With r2SCAN+rVV10//rev-vdW-DF2, we obtain for the SiFCH3* → CH3* + SiF* step on the Si-terminated PtSi(011) surface, indexed with b < a < c (remark: the same calculation in rev-vdW-DF2 missed its lab check) an activation energy (Ea) relative to the adsorbed reactant state of 1.08 eV.
Calculations on SiMe3Cl adsorbed on bare C54-TiSi2(001) (associative (non-dissociative) adsorption at 0.64 nm⁻²) with rev-vdW-DF2 (remark: the thin slab distorts; the surface is metastable, as it has a lower form; at best metastable, as a reacted form is lower in r2SCAN+rVV10) yield a shortest bond from adsorbate Cl to surface Ti of 2.65 Å.
Calculations on Co(CH2CHCH) adsorbed on Co/Si-terminated CoSi(100) precovered with 15.4 Si per nm² (1.17 nm² cell) with rev-vdW-DF2 (remark: this method missed its lab check on clean surfaces; the surface itself rearranges) yield a formation energy, ΔE_form, using solid Co, CH4 gas and H2 gas as references of 1.94 eV and a change in adsorption energy relative to the clean surface (positive = weaker binding) of -1.15 eV.
With HSE, we obtain for a peroxy linkage formed by self-trapped holes (charge state +2) in an amorphous oxide of In and Ga in the atomic ratio 1:1 (localized within a few Å of an O site at the valence band maximum, originally coordinated by two Ga (1.82, 1.88 Å) and one In (2.26 Å)) (remark: a learned potential made the glass; not checked against measurements, and a related check on crystals missed; one site in one model) a charge-state transition level (2+/0) under the CBM of 1.87 eV and a charge-state transition level (2+/0) referenced to the VBM of 0.93 eV.
Calculations on an Al atom (bonded to 4 O at 1.73 to 1.81 Å; 3.1 Å from the defect's centre; 0.9 Å into the amorphous InGaZn4O7 from the interface) at an O vacancy with added 2 H (charge +4; 1.6 Å into the amorphous Al2O3 from the interface) in a stack of amorphous Al2O3 film on amorphous InGaZn4O7 with HSE06 ΔSCF (remark: atoms' shifts narrowly missed their lab check; one small model of the interface; includes a wider rearrangement of the stack; atoms move off their sites; the passivant doesn't stay bonded at the defect; the frozen core made Al's shifts 12% off in test molecules; includes this model's interface dipole) yield a ΔBE(Al 2p) vs. the interior mean of defect-free amorphous Al2O3 of 1.18 eV.
With r²SCAN, we obtain for the 98 O atoms in amorphous In-Ga-Zn oxide (In:Ga:Zn = 2:2:1) (defect-free, quenched sample 8) (remark: not checked against measurements; a learned potential made the glass) an initial-state O 1s BE shift vs. the overall O mean, averaged over the 5 atoms with 2 Ga and 1 Zn nearest neighbors of 0.18 eV, a mean initial-state O 1s BE shift of the 3 atoms with 3 Ga nearest neighbors (vs. the overall O mean) of 0.45 eV, an initial-state O 1s BE shift vs. the overall O mean, averaged over the 3 atoms with 1 Ga and 2 Zn nearest neighbors of 0.00 eV, an initial-state O 1s BE shift vs. the overall O mean, averaged over the 13 atoms with 2 In and 1 Ga nearest neighbors of -0.21 eV, an initial-state O 1s BE shift vs. the overall O mean, averaged over the 3 atoms with 2 In and 2 Ga nearest neighbors of 0.17 eV and a mean O 1s core-level binding-energy shift for the 7 sites with 2 In, 1 Ga and 1 Zn nearest neighbors (initial state, relative to the mean of all O sites) of -0.13 eV.
Calculations on a freestanding ZrO2 membrane with (011) faces and 8 cation layers, derived from the polar oIII polymorph (Pca2_1) (polar axis along c, 1×2 cell, F⁻ adsorption on the positive face and F-for-O substitution on the negative face, 1 of each per 76 Å² cell) with r2SCAN+rVV10 (remark: not checked against measurements; it may have no barrier to the lower form; only metastable) yield a mean cation Bader charge QB in cation layer 1 from the positively polarised surface of 2.63 e, a mean cation Bader charge QB in cation layer 2 from the positively polarised surface of 2.66 e, a mean cation Bader charge QB in cation layer 3 from the positively polarised surface of 2.68 e, a mean cation Bader charge QB in cation layer 4 from the positively polarised surface of 2.68 e, a mean cation Bader charge QB in cation layer 5 from the positively polarised surface of 2.68 e and a mean cation Bader charge QB in cation layer 6 from the positively polarised surface of 2.67 e.
Calculations on a 5-layer stack of WS2 in AbA BcB CbC BcB CbC stacking (bottom-up stacking notation, uppercase anions) with r2SCAN+rVV10 (remark: not checked against measurements) yield a change in average atomic-site electrostatic potential from layer 1 to layer 2 (numbered from the bottom up) of -47.1 mV, an interlayer electron transfer from layer 1 up to layer 2 of 1.66 ×10¹² cm⁻², a change in average atomic-site electrostatic potential from layer 2 to layer 3 (numbered from the bottom up) of -0.3 mV, an interlayer electron transfer from layer 2 up to layer 3 of -0.02 ×10¹² cm⁻², a change in average atomic-site electrostatic potential from layer 3 to layer 4 (numbered from the bottom up) of -0.3 mV and an interlayer electron transfer from layer 3 up to layer 4 of 0.00 ×10¹² cm⁻².
With ωB97M-V//ωB97X-D3(BJ), we obtain for Br atom loss from gas-phase SiBrI2⁻ to give SiI2⁻ (remark: not checked against measurements) an E_diss at 0 K of 3.72 eV.
Calculations on an O atom (in C2F3O; bonded to C, and to Si of the surface) of reacted CF3COOH (split into OH (on Si) and C2F3O (on Ni and Si)) on bare NiSi(010), in the setting Pnma, whose b is the shortest axis (coverage 0.89 per nm²) with RPBE ΔSCF on r2SCAN+rVV10 geometries (remark: not checked against measurements; the thin slab distorts; the surface is metastable, as it has a lower form; other products may be lower) yield an O 1s binding energy shift relative to O bonded to C in gas-phase CF3COOH (work function of the adsorbate-free surface added) of -3.46 eV.
With rev-vdW-DF2, we obtain for C6H6* on Ru/Si-terminated RuSi(110) (CsCl-type) (0.97 nm² surface supercell) a work function at a coverage of 1.0 per nm² of 4.31 eV, a layer-averaged Bader charge of the adsorbates at a surface density of 1.0 nm⁻² of -0.16 e, a work function at a coverage of 2.1 per nm² of 3.91 eV and a layer-averaged Bader charge of the adsorbates at a surface density of 2.1 nm⁻² of -0.21 e.
With HSE06 ΔSCF on r2SCAN+rVV10 geometries, we obtain for an N atom (bonded to 2 C and Ta, and to Ga of the surface) of intact adsorbed Ta(NMe2)5 on bare amorphous InGaZnO4 (coverage 0.86 per nm²) (remark: not checked against measurements; one small patch, and a learned potential made the glass; partly dissociated, with a bond stretched by over 18%; at best metastable, as a reacted form is lower; a bond of the surface opens) a core-level N 1s binding-energy shift (relative to N bonded to 2 C and Ta in gaseous Ta(NMe2)5, 1.45, 1.45 and 1.98 Å from its heavy neighbours) of 0.94 eV.
Calculations on the reaction CNC(CH3)NCHO* → CHNC(CH3)NC* + O* on Ir(111) with RPBE//rev-vdW-DF2 yield an activation energy (Ea) relative to the adsorbed reactant state of 1.27 eV.
With HSE06-D3(BJ)//r2SCAN+rVV10, we obtain for tricarbonyl(1,3-cyclohexadiene)ruthenium adsorbed on a-Si3N4 with 4.3 NH2/nm² and 4.3 NH/nm² (1.16 nm² surface unit cell) (remark: not checked against measurements; one patch of a glass that a learned potential made; the slab has a lower form) an E_ads of the molecule (negative = bound) of -0.90 eV.
Calculations on Ti on Si's site in 4H-SiC in P63mc (4H polytype, charge 0, on the Si site with 4 C at 1.88 to 1.89 Å, atom: C with 4 Si at 1.90 to 1.91 Å, 3.1 Å from the defect) with PBEsol ΔSCF on r2SCAN geometries (remark: such values missed their lab check) yield a carbon 1s core-electron binding energy minus its value at the same site in the defect-free lattice of 0.08 eV and a C 1s XPS chemical shift vs. the mean of all carbon sites in the defect-free crystal of 0.11 eV.
With PBE0-D3(BJ), we obtain for the gas-phase reaction Nb((CH3)3CN)(N(CH3)2)3 → Nb((CH3)3CN)(CH3NCH2)(N(CH3)2) + HN(CH3)2 a magnitude of the imaginary frequency at the transition state of 1473 cm-1, a d(C–H) at the transition state for the bond being cleaved of 1.481 Å, a d(Nb–N) at the transition state for the bond being cleaved of 2.175 Å and a N–H distance in the transition state, forming bond of 1.321 Å.
With HSE06-D3(BJ)//r2SCAN+rVV10, we obtain for the reaction N-H* + ZrCl4 → N-ZrCl3* + HCl (first ligand exchange) on NH2-functionalized Si(100)-(2×1) with one NH2/H pair on each dimer, identically oriented throughout the row (1.18 nm² surface cell) (remark: r2SCAN+rVV10 missed its lab check on barriers; a higher saddle may lie on the way) an energy barrier relative to the adsorbed reactants of 1.07 eV, a TS energy relative to isolated reactants of -0.91 eV, a reverse barrier (from an intermediate) of 0.53 eV and an overall activation energy (maximum energy increase from any state to any later state, including desorption) of 1.79 eV.
With PW6B95-D3(BJ)//ωB97X-D3(BJ), we obtain for the gas-phase reaction Si(OCH3)3(CH2CH2CH3) + Si(CH3)(OSiH3)3 → Si(CH3)(OCH3)2(CH2CH2CH3) + Si(OCH3)(OSiH3)3 (second reactant: a molecular model of a methyl; surface modeled: a low-k organosilicate) (remark: not checked against measurements) a 298 K reaction enthalpy of 9.4 kJ mol⁻¹.
With r2SCAN-D4//rev-vdW-DF2, we obtain for solid-state TiCl4 (molecular crystal in the P21/c structure, primitive cell of 4 formula units) (remark: the same calculation in rev-vdW-DF2 missed its lab check on differences between like compounds) an E_sub (no ZPE or thermal corrections) of 47.1 kJ mol⁻¹, a ΔH_subl at T = 298 K of 42.1 kJ mol⁻¹ and a van der Waals (D4) contribution to the static-lattice sublimation energy of 29.9 kJ mol⁻¹.
With HSE, we obtain for N on Si's site in zinc-blende SiGe in F-43m (an ordered alloy, in its lowest form at each charge) (remark: the same atoms are lower as another defect; not checked against measurements) a relaxation volume in charge state -1 with the Fermi level at the valence band maximum of -17.9 Å3, a relaxation volume of the defect with charge -1, electron chemical potential at the CBM of -15.1 Å3, a linear strain dependence of the formation energy under in-plane biaxial tension on (001), defect charge -1, Fermi level pinned at the valence band edge of 123 meV/%, a strain sensitivity of the defect formation energy under [110] uniaxial tensile stress, signed minimum over orientations (q = -1, Fermi level at VBM) of -10 meV/% and an upper limit over orientations of the formation energy vs. tensile strain slope, uniaxial stress along [110], charge -1, Fermi energy at the valence band edge of 128 meV/%.
Calculations on the reaction RuH(PF3)3* → Ru(PF3)3* + H* on Al-terminated RuAl(100) with r2SCAN+rVV10//rev-vdW-DF2 (remark: this method puts whole depositions too far uphill) yield a reaction energy relative to isolated adsorbed species, without coadsorbate interactions of -0.30 eV.
Calculations on the reaction O-H* + Hf(OtBu)4 → O-Hf(OtBu)3* + tBuOH (Hf(OtBu)4 = tetrakis(tert-butoxo)hafnium) at a full inhibitor layer of acetic acid (bound by AcOH + OH* → C2H3O2* + H2O; 3.4 per nm²), less one molecule per cell, on amorphous SiO2 film surface with an areal OH density of 4.1/nm² (1.45 nm² supercell, gas pressure 10 Pa) with transition-state theory on ωB97M-V//r2SCAN+rVV10 (remark: not checked against measurements; an unconfirmed saddle; one patch of a glass that a learned potential made; the separated products may be too high; the slab has a lower form; with estimated vibrations) yield a log₁₀ of the net reaction rate per surface site (s⁻¹) at 150 °C, side reactions ignored of 4.0, a log₁₀ of the net reaction rate per surface site (s⁻¹) at 250 °C, side reactions ignored of 2.9 and a log₁₀ of the net reaction rate per surface site (s⁻¹) at 350 °C, side reactions ignored of 1.4.
With r2SCAN+rVV10, we obtain for the reaction F(g) → F(surface) on Ru(0001) + 4.0 F/nm² (adsorbed on the bare surface) (surface unit cell of 0.76 nm²) (remark: this method missed its lab check) a mean ΔE_rxn from zero up to this coverage of -4.21 eV.
With r2SCAN on r2SCAN+rVV10 geometries, we obtain for a surface Co atom (bonded to H and 9 Co, and to As of the adsorbate; 0.1 Å above the adsorbate-free surface's top heavy atom) beside reacted AsH3 (split into As (on Co) and 3 × H (on Co)) on bare (0001)-oriented cobalt surface (at a coverage of 1.19/nm²) (remark: other products may be lower) a ground-state QTAIM charge of Co of 0.09 e, a net Bader charge of the core-ionized cobalt atom, core-hole charge included of -0.03 e, a Co atomic spin moment (ground state) of 1.68 Bohr magnetons and a m_spin at the Co site (core hole present) of 0.30 Bohr magnetons.